DFT results

1. Ni3BaSi2 (#12): r2SCAN meta-GGA enthalpy of formation -0.44 eV per atom
2. CrNdOS2 (#12): r2SCAN meta-GGA enthalpy of formation -2.23 eV per atom
3. Bi4Sc5 (#87): r2SCAN+rVV10 enthalpy of formation -0.69 eV per atom
4. Ca3Co2Ge4 (C2/m): r2SCAN meta-GGA enthalpy of formation -0.50 eV per atom
5. Ga2CuMgLa (#119): r2SCAN meta-GGA enthalpy of formation -0.46 eV per atom
6. W8LaO24 (#139): r2SCAN+U enthalpy of formation -2.33 eV per atom
7. Al2NiSi (#62): r2SCAN meta-GGA enthalpy of formation -0.29 eV per atom
8. GaNi2GeO6 (#146): r2SCAN+U enthalpy of formation -1.58 eV per atom
9. TlCs2Sb (#44): r2SCAN+rVV10 enthalpy of formation -0.49 eV per atom
10. MnCaNaCl5 (#15): r2SCAN+U+rVV10 enthalpy of formation -2.09 eV per atom
11. UO2(H2AsO4)2·H2O (C2/c): r2SCAN+rVV10 enthalpy of formation -1.61 eV per atom
12. Ru6Sc5Sb (#71): r2SCAN meta-GGA enthalpy of formation -0.60 eV per atom